Calculated properties

According to r²SCAN, an O atom (bonded to 4 Zn at 1.93 to 2.04 Å) in a-InZnO (In:Zn = 1:5) (defect-free, quenched sample 4) (remark: such values missed their lab check; a learned potential made the glass) has a ¹⁷O QCC (C_Q) of -2.31 MHz and an EFG tensor asymmetry of 0.56.
At the r²SCAN level, an O atom (bonded to 2 Ga and 1 Zn; 3.48 Å from the defect) at interstitial H (charge -1; as a hydroxyl; nearest metals Zn at 2.2 Å, Zn at 2.5 Å, Ga at 2.5 Å, Ga at 2.7 Å and Ga at 2.7 Å) in a-GaZnO (Ga:Zn = 2:1) (remark: such values missed their lab check; a learned potential made the glass; the structure isn't a minimum in HSE06; metals trap two of the electrons; includes a lasting rearrangement of the glass) shows a ¹⁷O QCC (C_Q) of 5.20 MHz and an EFG tensor asymmetry of 0.60.
At the HSE06 on r2SCAN geometries level, an O atom (bonded to 1 Ga and 3 Zn at 1.86 to 2.16 Å) (the higher in coupling of 2 such) in a-GaZnO (Ga:Zn = 1:2) (defect-free, quenched sample 4) (remark: such values missed their lab check; a learned potential made the glass) shows a ¹⁷O QCC (C_Q) of 3.26 MHz.
At the r²SCAN level, an O atom (bonded to 1 In and 2 Ga; 2.34 Å from the defect) at an O vacancy (charge +2; the missing O was bonded to 1 In and 2 Ga; nearest metals Ga at 2.4 Å, Ga at 2.6 Å, In at 2.6 Å, In at 3.0 Å and Ga at 3.1 Å) in a-InGaO (In:Ga = 1:5) (remark: such values missed their lab check; a learned potential made the glass; includes a lasting rearrangement of the glass) shows a ¹⁷O QCC (C_Q) of 6.64 MHz and an EFG tensor asymmetry of 0.52.